Within HSE06 at r²SCAN's lattice, C at an interstitial site (C$_{\mathrm{i}}$) in α-quartz silicon(IV) oxide (P3$_{2}$21, trigonal) (defect charge 0, C1 point symmetry) is found to have a bond length C-O (at the defect) of 1.222 Å.
The C-Sc pair (CO–ScHf) in o-hafnium(IV) oxide (Pca2$_{1}$, orthorhombic) (defect charge -1, O site with CN = 3, C1 point symmetry) was studied in HSE06 at r²SCAN's lattice (remark: the structure may be metastable in r2SCAN), where its bond length C-O (at the defect) equals 1.520 Å.